First-principles data

At the r2SCAN+rVV10 level, YPdTe2 in P-3m1 shows a magnetization M of 0.00 μB/atom.
According to r²SCAN, Ca1 P1 S1 Y1 in No. 59 has a magnetization M of 0.00 μB/atom.
According to r2SCAN+rVV10, Cd1 F3 K1 in No. 62 has a magnetization M of 0.00 μB/atom.
According to r²SCAN, Ag2 Si1 Te3 in No. 9 has a magnetization M of 0.00 μB/atom.
According to LAK, pseudocubic Si3P4 in No. 215 has a magnetization M of 0.00 μB/atom.
According to r²SCAN, La4 Pt9 Rh3 in No. 221 (remark: the magnetic order is undecided) has a magnetization M of 0.17 μB/atom.
At the r2SCAN+rVV10 level, Ti(HPO4)2·H2O in P21/c shows a magnetization M of 0.00 μB/atom.
According to r2SCANh, Ca23 O48 Pa1 W7 Y1 in No. 2 has a magnetization M of 0.00 μB/atom.